DFT results

DFT-HSE06 gives Ga3O3N in R-3m (temperature: 300) a largest principal value of the lattice thermal conductivity tensor at room temperature (HSE06, phonon BTE) of 14.49 W m-1 K-1, a κL,avg (300 K, isotopically pure, BTE, HSE06) of 14.46 W m-1 K-1, a relative contribution of four-phonon processes to the scattering of heat-carrying modes at room temperature, from the Boltzmann transport equation with HSE06 of 9.0 %, a Λ at κ_cum/κL = 0.5 (HSE06 phonon BTE, 300 K) of 119.9 nm, a lattice contribution to the a-axis thermal conductivity at room temperature (HSE06 + BTE) of 14.28 W m-1 K-1 and a κ_lat along the b axis at room temperature from the phonon Boltzmann equation in HSE06 of 14.28 W m-1 K-1.
DFT-r2SCAN gives CdGaAsS in #160 a r2SCAN electron-phonon coupling constant λ at a doping of 0.05 holes per atom of 0.314, an ω_log (r2SCAN, 0.05 holes/atom) of 15.1 meV, a r2SCAN superconducting transition temperature from anisotropic theory with 0.05 holes per atom of 0.1 K and a r2SCAN superconducting transition temperature at a doping of 0.05 holes per atom of 0.0 K.
DFT-r2SCAN predicts that the (01-18) surface of Fe6Co in #166 has a specific surface energy of 2.73 J m⁻².
DFT-HSE06 predicts that AgSbTe in #62 has a theoretical minimum direct band gap of 0.13 eV.